Simulation summary

When CeCo2Br8 [C2/c] is calculated with r2SCAN+U+rVV10, the calculated smallest direct band-gap energy E<sub>g</sub>,dir is 0.49 eV.
We ran DFT (r2SCAN) on monoclinic Sr<sub>6</sub>Ag<sub>3</sub>Zn [P2<sub>1</sub>/m] and found that its density of states at the Fermi energy is 0.72 per eV per atom.
When monoclinic Ca<sub>3</sub>CuNi<sub>2</sub>(PO<sub>4</sub>)<sub>4</sub> [C2/c] is calculated with r2SCAN+U, the E above hull is 0.0 meV per atom and the density ρ is 3.55 g cm⁻³.
We ran DFT (r2SCAN) on tetragonal Sr<sub>2</sub>Pd<sub>3</sub>ZnSb<sub>4</sub> [P-4m2] and found that its avg. Im ε<sub>inter</sub> for λ from 800 to 2500 nm is 27.
When monoclinic C<sub>13</sub>H<sub>11</sub>BrN<sub>2</sub>O<sub>3</sub>S [P2<sub>1</sub>] is calculated with r2SCAN+rVV10, the average partial charge on carbon by Bader partitioning is 0.11 e, the average partial charge on hydrogen by Bader partitioning is 0.20 e, the average partial charge on oxygen by Bader partitioning is -1.34 e, the average partial charge on nitrogen by Bader partitioning is -1.37 e, the average partial charge on sulfur by Bader partitioning is 3.20 e and the average partial charge on bromine by Bader partitioning is -0.09 e.
When orthorhombic Sn<sub>2</sub>SeS<sub>3</sub> [Pmn2<sub>1</sub>] is calculated with r2SCAN+rVV10, the B/G is 1.58, the speed of longitudinal sound waves is 3.64 km/s, the S-wave velocity V<sub>S</sub> is 2.13 km/s, the Debye sound velocity v<sub>D</sub> is 2.36 km/s, the T<sub>Debye</sub> is 244 K and the minimum lattice thermal conductivity κ<sub>min</sub> is 0.53 W/mK.
When tetragonal Hf<sub>3</sub>TiPd<sub>2</sub> [P4mm] is calculated with DFT (r2SCAN) (remark: metallic, and in good metals electrons carry most of the heat), the electronic thermal conductivity LσT at room temperature (Wiedemann–Franz) is 34 W/mK, the B/G is 2.52, the speed of longitudinal sound waves is 4.31 km/s, the S-wave velocity V<sub>S</sub> is 2.20 km/s, the Debye sound velocity v<sub>D</sub> is 2.46 km/s, the T<sub>Debye</sub> is 277 K and the minimum lattice thermal conductivity κ<sub>min</sub> is 0.69 W/mK.
We ran r2SCAN+rVV10 on monoclinic C<sub>12</sub>H<sub>8</sub>F<sub>2</sub>N<sub>2</sub> [P2<sub>1</sub>/c] and found that its conduction-band effective mass is 6.90 m₀.
When triclinic C<sub>38</sub>H<sub>30</sub>Cl<sub>2</sub>O<sub>2</sub>P<sub>2</sub>Ru [P-1] is calculated with r2SCAN+rVV10, the ΔH<sub>f</sub> is -0.07 eV atom⁻¹.
When orthorhombic TiVPd<sub>4</sub> [Pmmm] is calculated with DFT (r2SCAN), the density of states at the Fermi energy is 0.83 per eV per atom.
When orthorhombic La<sub>4</sub>FeSb<sub>2</sub>Se<sub>10</sub> [Pbcm] is calculated with r2SCAN+rVV10, the principal EFG component V<sub>zz</sub> at the Fe site is 13.8 ×10²¹ V/m² and the EFG asymmetry parameter η at the Fe site is 0.75.
We ran r2SCAN+rVV10 on hexagonal Sr<sub>5</sub>Bi<sub>3</sub> [P6<sub>3</sub>/mcm] and found that its total spin moment (SOC included) is 0.94 μB per formula unit.
We ran r2SCAN+rVV10 on rhombohedral Ba<sub>4</sub>O<sub>3</sub> [R-3m] and found that its occupation n_5p per Ba atom is 5.8, its centre of gravity of the occupied Ba 5p states with respect to the Fermi energy is -14.21 eV, its occupation n_2p per O atom is 5.3 and its centre of gravity of the occupied O 2p states with respect to the Fermi energy is -4.18 eV.
We ran DFT (r2SCAN) on orthorhombic La<sub>3</sub>PuO<sub>4</sub>Cl<sub>4</sub> [Pmm2] and found that its density ρ is 6.20 g cm⁻³.
When monoclinic TlCuVCl<sub>5</sub> [C2/c] is calculated with r2SCAN+U+rVV10, the ΔH<sub>f</sub> is -1.18 eV atom⁻¹.
We ran DFT (r2SCAN) on monoclinic (NH<sub>4</sub>)<sub>3</sub>Al<sub>2</sub>(PO<sub>4</sub>)<sub>3</sub> [C2/c] and found that its band gap E<sub>g</sub> neglecting spin-orbit coupling (r2SCAN) is 5.65 eV.
When tetragonal BaIr<sub>2</sub>GaAs [I4mm] is calculated with DFT (r2SCAN), the calculated band gap E<sub>g</sub> is 0.00 eV.
We ran DFT (r2SCAN) on alpha-Rb<sub>2</sub>Al<sub>2</sub>O(BO<sub>3</sub>)<sub>2</sub> and found that its conduction-band effective mass is 0.51 m₀.
When trigonal Ba<sub>2</sub>PdCrO<sub>6</sub> [P-3m1] is calculated with DFT (r2SCAN), the E above hull is 160 meV per atom, the atomization energy per atom is 4.99 eV atom⁻¹ and the density ρ is 6.20 g cm⁻³.
We ran DFT (r2SCAN) on hexagonal FeIrGa [P-62m] and found that its imaginary dielectric function ε<sub>2</sub> (interband only) at 0.5 eV is 38, its imaginary dielectric function ε<sub>2</sub> (interband only) at 0.75 eV is 39, its imaginary dielectric function ε<sub>2</sub> (interband only) at 1 eV is 38, its imaginary dielectric function ε<sub>2</sub> (interband only) at 1.25 eV is 30, its imaginary dielectric function ε<sub>2</sub> (interband only) at 1.5 eV is 32 and its imaginary dielectric function ε<sub>2</sub> (interband only) at 2 eV is 25.
When monoclinic C<sub>8</sub>H<sub>17</sub>N<sub>3</sub>O<sub>4</sub> [P2<sub>1</sub>] is calculated with r2SCAN+rVV10, the occupation n_2p per N atom is 3.8 and the occupied N 2p band centre relative to the VBM is -5.10 eV.
When monoclinic CaV<sub>3</sub>(P<sub>2</sub>O<sub>7</sub>)<sub>2</sub> [P2<sub>1</sub>/c] is calculated with r2SCAN+U shifted to the HSE06 gap, the lowest photon energy with direct absorption coefficient α<sub>dir</sub> ≥ 1 μm⁻¹ is 4.69 eV, the calculated absorption edge offset above E<sub>g</sub> is 0.66 eV, the lowest photon energy with direct absorption coefficient α<sub>dir</sub> ≥ 10 μm⁻¹ is 5.43 eV, the direct contribution to the absorption coefficient at 589 nm is 0.00 per μm and the photovoltaic efficiency limit of a 0.5 μm film from direct optical transitions is 0.0 %.
We ran hybrid DFT (HSE06) on Co4B2S6O25 [P-1] and found that its calculated smallest direct band-gap energy E<sub>g</sub>,dir is 4.92 eV.
When BaGdAgS3 [Cmcm] is calculated with r2SCAN+rVV10 shifted to the HSE06 gap, the a-axis refractive index at 589 nm is 2.62, the refractive index n along [010] at λ = 589 nm is 2.54 and the refractive index for 589 nm light polarised parallel to the c-axis is 2.60.